Calculated properties

r2SCAN predicts that Cd1 H6 Na2 Os1 (P-3m1) has an electron eff. mass (ab plane) of 0.76 m_e and a m_e*[001] of 0.70 m_e.

r2SCAN gives Dy4 Ga1 S9 Sb1 (Aea2) an effective mass of electrons along the crystallographic b axis of 1.9 m_e, a m_e*[001] of 2.7 m_e and an electron effective mass along a of 7.9 m_e.

r2SCAN+U predicts that Mn1 O4 Ti1 (Cccm) has a m_e*[001] of 1.7 m_e, an electron effective mass along a of 2.6 m_e and an effective mass of electrons along the crystallographic b axis of 11 m_e.

r2SCAN+rVV10 predicts that Cs4 Po1 S1 (P4/mmm) has an electron eff. mass (ab plane) of 0.37 m_e and a m_e*[001] of 0.31 m_e.

r2SCAN+rVV10 predicts that Ce1 Cl2 Ge1 Nd1 (P3m1) has an electron eff. mass (ab plane) of 0.29 m_e and a m_e*[001] of 0.77 m_e.

r2SCAN predicts that Ag5SbS4Cl2 (Amm2) has an effective mass of electrons along the crystallographic b axis of 0.22 m_e, an electron effective mass along a of 0.31 m_e and a m_e*[001] of 0.32 m_e.

r2SCAN predicts that Ca1 O4 Zn3 (Cm) has an effective mass of electrons along the crystallographic b axis of 0.25 m_e, an electron effective mass at 7° from the normal to the ab plane of 0.26 m_e and an electron effective mass at 7° from the a axis of 0.29 m_e.

r2SCAN+rVV10 gives Cs6 O6 U1 (R-3) an electron eff. mass (ab plane) of 41 m_e.

r2SCAN gives Ba3 Mg1 O8 Si2 (P-3) an electron eff. mass (ab plane) of 1.1 m_e and a m_e*[001] of 1.2 m_e.

r2SCAN+U+rVV10 gives Fe2 I8 K1 Pb1 (P1) an effective mass of electrons at an angle of 5° to the crystallographic b axis of 5.0 m_e and an electron effective mass m_e* at 18° to [10−1] of 24 m_e.

r2SCAN+rVV10 predicts that Cl6 Pd1 Re1 (C2/m) has a m_e*[001] of 0.79 m_e and an effective mass of electrons along the crystallographic b axis of 8.8 m_e.

r2SCAN+rVV10 predicts that C2P4O4S4F4 (P2/c) has an effective mass of electrons along the crystallographic b axis of 1.6 m_e, an effective electron mass at 16° to the c direction of 3.4 m_e and an effective electron mass at 16° to the a* axis of 5.2 m_e.